Relaxed structures from a DFT study of Cd on Ga's site at the Sb core of the 30° Shockley partial in GaSb (F-43m)

They can include metastable forms and reference structures, such as a clean host or a free molecule. Learned potentials proposed many of the starting structures, and made any amorphous part.

The defect in the dipole's cell (CdGa287Sb288, charge -1), relaxed in r2SCAN:
576
Lattice="23.1983 -21.2788 1.0439 21.9976 21.2788 -0.9209 0 0 17.3492" pbc="T T T"
Sb 13.517 10.194 -0.395
Ga 16.044 11.061 -0.253
Ga 31.074 11.068 -0.311
Sb 18.601 6.634 -0.199
Sb 26.126 6.623 -0.165
Ga 21.11 7.508 -0.166
Ga 28.621 7.504 -0.222
Sb 21.084 10.165 -0.178
Sb 28.591 10.155 -0.226
Ga 23.59 11.045 -0.172
Sb 16.071 13.724 -0.222
Ga 26.091 14.588 -0.164
Sb 23.703 3.083 -0.079
Ga 18.653 3.976 -0.129
Ga 26.196 3.971 -0.106
Sb 23.592 13.702 -0.133
Ga 18.594 14.598 -0.146
Sb 26.121 17.244 -0.086
Sb 18.659 17.256 -0.057
Ga 16.465 0.424 0.027
Ga 21.182 18.154 -0.028
Sb 14.052 -0.506 0.11
Ga 23.825 0.43 0.054
Ga 14.049 -3.14 0.289
Ga 29.064 -3.093 0.264
Sb 31.69 -7.495 0.431
Sb 34.227 -3.873 0.432
Ga 11.613 -6.816 0.506
Ga 34.21 -6.559 0.532
Sb 11.633 -4.208 0.518
Sb 9.081 -7.581 0.644
Ga 6.609 -3.124 0.778
Ga 36.773 -3.034 0.928
Sb 6.624 -0.446 0.923
Ga 4.196 0.481 1.033
Sb 44.596 -0.458 1.179
Ga 42.122 0.445 1.245
Sb 4.566 3.12 1.301
Sb 36.934 -0.389 1.405
Ga 7.128 3.98 1.379
Sb 7.182 6.646 1.476
Ga 37.317 4.056 1.622
Sb 37.355 6.694 1.658
Ga 9.717 7.51 1.687
Ga 12.255 11.102 1.75
Sb 12.322 3.167 1.777
Sb 34.831 3.222 1.825
Ga 32.36 7.566 1.799
Sb 32.342 10.204 1.828
Ga 14.833 4.012 1.927
Sb 29.886 6.636 1.937
Sb 14.825 6.668 1.854
Sb 17.317 10.192 1.931
Sb 10.347 -0.688 2.038
Ga 29.945 3.981 2.005
Sb 22.367 6.62 2.013
Ga 17.336 7.537 1.953
Ga 24.868 7.499 2.005
Sb 24.836 10.152 1.994
Ga 27.334 11.03 1.951
Ga 19.831 11.061 1.988
Sb 19.844 13.718 2.027
Sb 27.323 13.677 1.985
Ga 22.354 14.599 2.047
Sb 32.519 -0.433 2.131
Sb 19.931 3.086 2.064
Sb 27.46 3.089 2.065
Ga 22.431 3.966 2.076
Sb 22.404 17.255 2.135
Ga 24.911 18.152 2.112
Sb 25.132 -0.455 2.211
Ga 20.078 0.435 2.244
Ga 27.622 0.436 2.167
Ga 22.767 -17.268 2.348
Sb 17.591 -0.448 2.292
Sb 20.264 -18.168 2.381
Sb 22.836 -14.612 2.429
Ga 25.348 -13.727 2.439
Ga 22.829 -6.641 2.441
Sb 22.768 -3.987 2.372
Ga 17.744 -3.099 2.4
Ga 25.27 -3.106 2.375
Cd 12.82 0.513 2.35
Ga 17.85 -13.71 2.495
Sb 17.855 -11.062 2.523
Sb 25.371 -11.068 2.472
Ga 20.353 -10.177 2.474
Ga 27.886 -10.187 2.518
Sb 20.329 -7.524 2.458
Sb 27.878 -7.527 2.492
Ga 15.314 -6.651 2.541
Sb 15.263 -4.001 2.491
Sb 30.351 -3.974 2.476
Ga 32.861 -3.05 2.528
Ga 30.391 -6.634 2.573
Ga 10.309 -3.257 2.612
Sb 32.938 -11.088 2.681
Ga 12.85 -10.216 2.663
Sb 12.836 -7.577 2.698
Sb 35.476 -7.496 2.737
Ga 34.809 0.709 2.66
Ga 7.815 -6.727 2.83
Sb 7.828 -4.092 2.892
Ga 38.01 -6.651 2.98
Ga 8.101 0.413 2.979
Sb 38.065 -3.99 3.069
Ga 40.614 -3.126 3.166
Sb 3.05 -0.458 3.217
Ga 0.578 0.453 3.286
Sb 40.888 -0.472 3.398
Ga 38.423 0.395 3.501
Sb 8.435 3.044 3.524
Sb 38.539 3.086 3.733
Ga 36.112 7.561 3.847
Ga 10.994 3.918 3.895
Sb 10.981 6.604 3.903
Sb 13.516 10.186 3.948
Ga 33.625 4.173 3.985
Sb 33.589 6.779 3.98
Ga 13.51 7.506 3.997
Ga 31.093 11.055 4.023
Sb 16.124 3.075 4.14
Sb 18.592 6.624 4.137
Ga 28.631 7.517 4.111
Sb 28.597 10.167 4.109
Ga 16.038 11.065 4.088
Sb 16.059 13.732 4.122
Sb 31.207 3.093 4.157
Ga 18.638 3.962 4.208
Ga 26.198 3.969 4.228
Sb 26.138 6.624 4.169
Ga 21.102 7.503 4.174
Sb 21.084 10.162 4.158
Ga 23.59 11.046 4.166
Sb 23.602 13.705 4.203
Ga 18.584 14.598 4.2
Ga 26.106 14.592 4.173
Ga 31.276 0.412 4.31
Sb 23.708 3.085 4.254
Sb 18.64 17.256 4.296
Sb 26.156 17.251 4.251
Ga 21.16 18.151 4.318
Sb 21.392 -0.451 4.396
Sb 28.806 -0.452 4.391
Ga 23.876 0.434 4.371
Sb 24 -18.163 4.509
Ga 26.524 -17.264 4.523
Ga 21.506 -3.103 4.531
Ga 16.295 0.424 4.466
Ga 19.022 -17.274 4.57
Sb 19.085 -14.617 4.643
Sb 26.598 -14.606 4.612
Ga 21.585 -13.726 4.606
Sb 21.601 -11.069 4.639
Ga 24.107 -10.184 4.637
Sb 24.089 -7.528 4.619
Ga 19.075 -6.644 4.629
Ga 26.599 -6.65 4.645
Sb 19.016 -3.993 4.564
Sb 26.543 -3.995 4.567
Ga 29.048 -3.097 4.608
Ga 29.124 -13.726 4.677
Sb 29.158 -11.06 4.701
Ga 16.607 -10.182 4.702
Sb 16.583 -7.535 4.693
Ga 14.032 -3.151 4.694
Sb 13.841 -0.536 4.668
Sb 14.12 -11.086 4.797
Ga 31.681 -10.171 4.823
Sb 31.696 -7.494 4.767
Sb 34.246 -3.876 4.766
Ga 11.547 -6.643 4.852
Ga 34.218 -6.561 4.866
Sb 11.525 -3.979 4.854
Sb 9.073 -7.578 4.98
Ga 6.668 -3.148 5.106
Ga 36.816 -3.078 5.244
Sb 6.91 -0.481 5.209
Ga 34.899 0.702 5.172
Ga 4.417 0.45 5.339
Sb 44.509 -0.459 5.553
Ga 42.032 0.447 5.633
Sb 4.598 3.109 5.629
Sb 37.183 -0.46 5.687
Ga 7.146 3.974 5.679
Sb 7.193 6.643 5.801
Ga 37.344 4.061 5.917
Sb 37.365 6.697 5.992
Ga 9.717 7.523 6.026
Sb 34.874 3.2 6.074
Ga 12.255 11.105 6.088
Sb 12.319 3.005 6.164
Sb 14.793 6.613 6.197
Ga 32.352 7.575 6.184
Sb 32.339 10.21 6.188
Ga 14.837 3.941 6.28
Ga 29.935 3.985 6.303
Sb 22.374 6.623 6.348
Sb 29.879 6.64 6.276
Ga 17.313 7.502 6.288
Ga 24.875 7.502 6.337
Sb 17.305 10.166 6.265
Sb 24.841 10.155 6.33
Ga 19.822 11.044 6.324
Ga 27.339 11.033 6.291
Sb 27.328 13.683 6.33
Sb 32.748 -0.375 6.41
Sb 19.941 3.088 6.395
Sb 27.453 3.089 6.405
Ga 22.439 3.969 6.41
Sb 19.843 13.703 6.36
Ga 22.354 14.593 6.379
Ga 24.918 18.155 6.436
Ga 27.572 0.436 6.549
Sb 22.411 17.25 6.462
Sb 17.676 -0.459 6.578
Sb 25.096 -0.457 6.576
Ga 20.144 0.439 6.553
Sb 20.248 -18.167 6.724
Ga 22.757 -17.267 6.69
Sb 22.767 -3.99 6.714
Ga 17.761 -3.112 6.729
Ga 25.266 -3.108 6.715
Sb 22.83 -14.611 6.768
Ga 17.857 -13.707 6.826
Ga 25.341 -13.719 6.778
Sb 25.371 -11.061 6.809
Ga 20.354 -10.177 6.814
Sb 20.328 -7.525 6.801
Sb 27.888 -7.516 6.828
Ga 22.828 -6.643 6.782
Sb 15.292 -4.048 6.833
Sb 30.375 -3.953 6.807
Ga 32.89 -3.011 6.85
Ga 12.606 0.405 6.814
Sb 17.857 -11.06 6.862
Ga 27.889 -10.178 6.857
Ga 15.332 -6.689 6.88
Ga 30.405 -6.618 6.907
Sb 32.938 -11.08 7.024
Ga 12.85 -10.223 6.965
Sb 12.84 -7.585 6.962
Sb 35.471 -7.494 7.08
Ga 10.319 -3.26 7.138
Ga 7.823 -6.723 7.173
Ga 38.001 -6.646 7.333
Sb 7.825 -4.084 7.263
Sb 38.044 -3.983 7.438
Ga 40.588 -3.114 7.518
Sb 3.103 -0.453 7.479
Ga 7.952 0.471 7.494
Ga 0.63 0.455 7.563
Sb 10.308 -0.669 7.765
Sb 40.765 -0.451 7.795
Ga 38.279 0.484 7.941
Sb 8.398 3.088 7.878
Sb 38.51 3.142 8.084
Sb 10.982 6.58 8.227
Ga 36.11 7.564 8.182
Ga 10.988 3.887 8.252
Ga 33.64 4.01 8.296
Sb 33.625 6.666 8.305
Ga 13.507 7.499 8.335
Sb 13.514 10.18 8.283
Sb 28.593 10.156 8.449
Ga 16.04 11.052 8.423
Ga 31.076 11.068 8.364
Sb 16.166 3.081 8.489
Sb 31.174 3.123 8.482
Ga 18.667 3.977 8.544
Sb 18.601 6.633 8.473
Sb 26.128 6.624 8.51
Ga 21.111 7.509 8.51
Ga 28.623 7.505 8.453
Sb 21.084 10.165 8.497
Ga 23.591 11.046 8.503
Sb 16.068 13.717 8.454
Sb 23.594 13.702 8.542
Ga 18.592 14.594 8.53
Ga 26.095 14.589 8.512
Ga 31.405 0.48 8.552
Sb 23.706 3.083 8.594
Ga 26.198 3.972 8.567
Sb 26.124 17.244 8.591
Sb 18.657 17.253 8.619
Ga 21.18 18.152 8.648
Sb 28.914 -0.443 8.686
Ga 16.473 0.443 8.741
Ga 23.839 0.431 8.731
Sb 24.012 -18.162 8.838
Ga 26.535 -17.266 8.847
Sb 21.356 -0.453 8.758
Ga 19.019 -17.271 8.914
Sb 26.601 -14.608 8.94
Ga 21.583 -13.726 8.946
Sb 19.01 -3.994 8.909
Sb 26.555 -3.985 8.9
Ga 21.502 -3.106 8.873
Ga 29.064 -3.091 8.937
Sb 14.032 -0.485 8.877
Sb 19.081 -14.615 8.983
Ga 29.129 -13.738 9.006
Sb 21.605 -11.069 8.976
Sb 29.158 -11.068 9.036
Ga 16.6 -10.198 9.046
Ga 24.111 -10.182 8.975
Sb 16.577 -7.552 9.046
Sb 24.099 -7.526 8.954
Ga 19.067 -6.647 8.972
Ga 26.608 -6.642 8.98
Ga 14.047 -3.149 8.995
Sb 14.097 -11.067 9.135
Sb 31.688 -7.493 9.109
Sb 34.226 -3.873 9.107
Ga 31.678 -10.17 9.163
Ga 11.616 -6.826 9.181
Ga 34.209 -6.559 9.208
Sb 11.633 -4.213 9.19
Sb 9.082 -7.58 9.318
Ga 6.614 -3.131 9.449
Ga 36.772 -3.034 9.602
Sb 6.656 -0.452 9.605
Ga 4.219 0.478 9.717
Sb 44.594 -0.46 9.855
Ga 42.12 0.445 9.92
Sb 4.57 3.12 9.977
Ga 7.13 3.984 10.045
Sb 36.931 -0.389 10.079
Sb 7.181 6.648 10.149
Ga 37.316 4.055 10.296
Sb 37.355 6.692 10.333
Ga 9.719 7.498 10.36
Ga 12.254 11.098 10.424
Sb 12.357 3.04 10.501
Sb 34.83 3.221 10.5
Sb 14.807 6.631 10.532
Ga 32.361 7.566 10.474
Sb 32.343 10.204 10.503
Ga 14.865 3.968 10.618
Sb 29.887 6.637 10.611
Ga 17.325 7.512 10.627
Sb 17.309 10.173 10.606
Ga 27.341 11.039 10.626
Sb 10.373 -0.675 10.69
Sb 19.94 3.089 10.739
Sb 27.462 3.09 10.739
Ga 29.946 3.982 10.679
Sb 22.371 6.623 10.688
Ga 24.872 7.504 10.679
Sb 24.842 10.158 10.668
Ga 19.825 11.051 10.662
Sb 19.84 13.71 10.702
Sb 27.334 13.689 10.661
Ga 22.351 14.595 10.721
Sb 32.518 -0.431 10.805
Ga 27.631 0.437 10.842
Ga 22.441 3.969 10.75
Sb 22.403 17.252 10.809
Ga 24.911 18.151 10.787
Sb 25.145 -0.455 10.885
Ga 20.103 0.44 10.922
Ga 22.767 -17.268 11.022
Sb 22.777 -3.991 11.047
Ga 25.277 -3.107 11.05
Sb 17.618 -0.452 10.973
Ga 12.743 0.436 10.968
Sb 20.263 -18.169 11.056
Sb 22.834 -14.613 11.103
Ga 25.345 -13.727 11.113
Sb 25.369 -11.068 11.146
Ga 20.356 -10.182 11.148
Sb 20.336 -7.53 11.133
Ga 22.835 -6.644 11.115
Ga 17.758 -3.106 11.076
Ga 17.853 -13.718 11.169
Sb 17.861 -11.073 11.198
Ga 27.883 -10.186 11.191
Sb 27.876 -7.526 11.166
Ga 15.32 -6.667 11.219
Ga 30.388 -6.628 11.247
Sb 15.278 -4.015 11.171
Sb 30.35 -3.97 11.15
Ga 32.861 -3.048 11.202
Ga 12.852 -10.221 11.338
Ga 10.345 -3.264 11.299
Ga 34.808 0.709 11.335
Sb 32.939 -11.096 11.355
Sb 12.838 -7.58 11.374
Sb 35.475 -7.5 11.411
Ga 7.829 -6.711 11.505
Sb 7.845 -4.069 11.567
Ga 38.008 -6.654 11.655
Sb 38.063 -3.992 11.744
Ga 8.113 0.45 11.671
Ga 40.612 -3.128 11.84
Sb 3.051 -0.459 11.891
Ga 0.578 0.453 11.958
Sb 40.884 -0.473 12.071
Ga 38.42 0.395 12.175
Sb 8.435 3.068 12.203
Sb 38.538 3.085 12.407
Ga 36.112 7.559 12.522
Ga 11.007 3.879 12.601
Sb 10.992 6.575 12.563
Sb 13.515 10.18 12.621
Ga 33.625 4.173 12.66
Sb 33.59 6.779 12.655
Ga 13.513 7.498 12.676
Ga 31.095 11.058 12.698
Sb 16.146 3.085 12.835
Sb 31.207 3.094 12.832
Sb 18.594 6.626 12.814
Sb 26.14 6.626 12.844
Ga 21.105 7.506 12.848
Ga 28.634 7.519 12.786
Sb 21.085 10.164 12.833
Sb 28.599 10.169 12.784
Ga 23.592 11.049 12.84
Ga 16.037 11.06 12.762
Sb 16.058 13.727 12.795
Ga 26.109 14.595 12.848
Sb 23.713 3.087 12.93
Ga 18.66 3.968 12.889
Ga 26.202 3.972 12.903
Sb 23.604 13.707 12.877
Ga 18.582 14.596 12.874
Sb 26.159 17.255 12.924
Ga 23.893 0.436 13.044
Ga 31.277 0.413 12.987
Sb 18.638 17.254 12.969
Ga 21.157 18.15 12.991
Sb 21.414 -0.453 13.066
Sb 28.808 -0.451 13.069
Ga 16.291 0.438 13.109
Sb 24 -18.162 13.183
Ga 19.022 -17.275 13.245
Ga 26.523 -17.263 13.197
Sb 19.025 -3.998 13.24
Sb 26.545 -3.995 13.243
Ga 21.514 -3.106 13.205
Sb 13.786 -0.476 13.237
Sb 19.086 -14.619 13.32
Sb 26.596 -14.605 13.285
Ga 21.585 -13.727 13.282
Sb 21.601 -11.07 13.315
Ga 24.107 -10.185 13.312
Sb 24.091 -7.529 13.295
Ga 26.6 -6.65 13.321
Ga 19.082 -6.649 13.302
Ga 14.016 -3.126 13.333
Ga 29.049 -3.095 13.284
Ga 29.12 -13.724 13.35
Sb 29.156 -11.058 13.373
Ga 16.611 -10.193 13.374
Sb 16.593 -7.55 13.364
Sb 31.695 -7.49 13.437
Sb 34.245 -3.874 13.44
Sb 14.122 -11.089 13.472
Ga 31.679 -10.165 13.489
Ga 11.553 -6.649 13.529
Ga 34.217 -6.559 13.539
Sb 11.526 -3.982 13.547
Sb 9.076 -7.574 13.657
Ga 6.673 -3.14 13.785
Ga 34.899 0.703 13.847
Ga 36.815 -3.077 13.918
Sb 6.916 -0.473 13.89
Ga 4.417 0.452 14.009
Sb 44.503 -0.46 14.222
Ga 42.028 0.447 14.305
Sb 4.596 3.112 14.303
Sb 37.182 -0.46 14.362
Ga 7.14 3.981 14.37
Sb 7.191 6.65 14.472
Ga 37.344 4.061 14.592
Sb 34.874 3.2 14.749
Sb 37.365 6.697 14.667
Ga 9.717 7.53 14.678
Ga 12.255 11.109 14.758
Sb 12.312 3.018 14.868
Sb 14.794 6.614 14.876
Ga 32.353 7.576 14.858
Sb 17.306 10.166 14.94
Sb 32.34 10.211 14.862
Ga 14.838 3.943 14.97
Ga 29.935 3.986 14.978
Sb 22.375 6.624 15.022
Sb 29.879 6.64 14.95
Ga 17.314 7.503 14.966
Ga 24.875 7.503 15.011
Sb 24.841 10.156 15.004
Ga 19.823 11.044 14.998
Ga 27.339 11.033 14.965
Sb 19.843 13.703 15.034
Sb 27.327 13.682 15.005
Sb 32.748 -0.375 15.087
Sb 19.945 3.09 15.077
Sb 27.453 3.09 15.081
Ga 22.443 3.97 15.087
Ga 22.354 14.593 15.053
Sb 22.41 17.251 15.134
Ga 24.917 18.156 15.11
Sb 17.677 -0.458 15.22
Ga 20.145 0.44 15.203
Ga 27.573 0.437 15.227
Sb 25.097 -0.457 15.254
Sb 20.247 -18.167 15.399
Ga 22.756 -17.266 15.364
Sb 22.829 -14.61 15.443
Sb 22.767 -3.99 15.392
Ga 17.758 -3.11 15.394
Ga 25.267 -3.108 15.391
Ga 17.858 -13.707 15.503
Ga 25.34 -13.718 15.454
Sb 17.857 -11.06 15.539
Sb 25.371 -11.06 15.484
Ga 20.354 -10.177 15.49
Ga 27.889 -10.178 15.532
Sb 20.328 -7.525 15.479
Sb 27.888 -7.516 15.504
Ga 15.332 -6.681 15.531
Ga 22.828 -6.643 15.458
Sb 15.286 -4.038 15.476
Sb 30.376 -3.953 15.482
Ga 32.89 -3.011 15.525
Ga 12.575 0.405 15.462
Ga 12.851 -10.223 15.639
Sb 12.843 -7.585 15.639
Ga 30.406 -6.618 15.58
Sb 32.938 -11.075 15.682
Sb 35.471 -7.491 15.751
Ga 10.309 -3.252 15.826
Ga 7.82 -6.722 15.85
Sb 7.82 -4.085 15.942
Ga 38.002 -6.645 16.005
Sb 38.045 -3.982 16.111
Sb 3.091 -0.451 16.144
Ga 40.589 -3.114 16.192
Ga 0.621 0.457 16.23
Ga 7.948 0.479 16.178
Sb 10.287 -0.673 16.462
Sb 40.766 -0.451 16.47
Ga 38.28 0.485 16.616
Sb 8.398 3.099 16.557
Sb 38.511 3.143 16.759
Ga 10.973 3.96 16.928
Sb 10.973 6.63 16.881
Ga 36.11 7.566 16.857
Ga 33.64 4.01 16.971
Sb 33.625 6.667 16.98
Ga 13.509 7.517 17.01
Ga 31.404 0.48 17.229
Sb 16.156 3.074 17.173
Sb 31.174 3.123 17.158
Sb 21.337 -0.451 17.426
Sb 28.913 -0.444 17.364
Sb 24.01 -18.161 17.511
Ga 26.532 -17.265 17.523
Ga 21.492 -3.103 17.544
Ga 19.019 -17.269 17.59
Sb 26.603 -14.607 17.613
Ga 21.583 -13.724 17.622
Sb 24.097 -7.525 17.631
Ga 19.06 -6.641 17.644
Sb 19 -3.988 17.582
Sb 26.554 -3.985 17.577
Sb 19.081 -14.613 17.66
Ga 29.131 -13.737 17.683
Sb 21.605 -11.068 17.653
Sb 29.159 -11.068 17.71
Ga 16.595 -10.186 17.717
Ga 24.111 -10.181 17.651
Sb 16.567 -7.536 17.712
Ga 26.607 -6.642 17.656
Sb 14.096 -11.065 17.81
Ga 31.681 -10.173 17.832
